Q: What does a mean-field microkinetic model on rev-vdW-DF2 (worse than guessing on published processes) give for Mo deposition on an Mo(110) substrate by thermal ALD with sequential exposures to Mo(C6H6)(CO)3 and then O3 (doses: 10 Pa for 2 s then 100 Pa for 10 s, with 5 s purges) (remark: this model missed its lab check; the model has no sink for the precursor's carbon, so any that stays limits growth; saturation is unsure, as dense layers rebuild the surface; no growth of Mo, with solid MoO2 favoured; that may be false, as this functional puts deposition too far uphill; the lack of growth may be false, as a ligand can't leave in the model)?
A: The net Mo growth per cycle (100 °C) is 0.00 atoms/nm² and the net Mo growth per cycle (200 °C) is 0.00 atoms/nm².